First-principles data

monoclinic Cu2GeS3 (Cc) by an optimally tuned hybrid (PBE-based, with a spin-orbit correction) → theoretical energy difference ΔE$_{g}$ between the smallest direct and fundamental band gaps using the optimally tuned (OT) hybrid 0.00 eV
Ac7Pt5Tl (Cmcm), (001) surface by RPBE → E$_{ad}$ of H using RPBE -0.535 eV, RPBE adsorption energy of CO -1.15 eV, RPBE adsorption energy of H relative to that of CO 0.62 eV
CaCu2Si2 (I4/mmm), (001) surface, slab: large by RPBE → E$_{ad}$ of H using RPBE -0.34 eV
rhombohedral AgAsF$_{6}$ (R-3, rhombohedral) by G0W0@r2SCAN → theoretical E$_{g}$^QP (G₀W₀) 6.49 eV
monoclinic HgCu$_{2}$SiSe$_{2}$S$_{2}$(100) slab (C2, monoclinic) by DFT-r2SCAN → valence band maximum below the vacuum level 5.01 eV
tetragonal InTlTe$_{2}$, vacant Te site by r2SCAN+rVV10, against HSE06's band edges → donor energy level below the bottom of the conduction band 0.75 eV, acceptor ionisation energy (E$_{A}$ − E$_{V}$) 0.72 eV, depth ΔE of the deepest defect level from the closer of E$_{c}$ and E$_{v}$ 0.22 eV
Zr2Rh3Pd3 (Pmmm), (112) surface by DFT-r2SCAN → ΔE$_{ads}$(H$_{2}$O) at the r²SCAN level -0.88 eV, ΔE$_{ads}$(NH$_{3}$) at the r²SCAN level -1.18 eV, r²SCAN relative adsorption energy ΔΔE_ads(H$_{2}$O − NH$_{3}$) 0.298 eV
gamma-In$_{2}$Se$_{3}$ (P6$_{1}$, hexagonal) by G0W0 with spin-orbit coupling → theoretical band-gap energy 2.17 eV; vs measured: band gap = 1.81 eV (γ)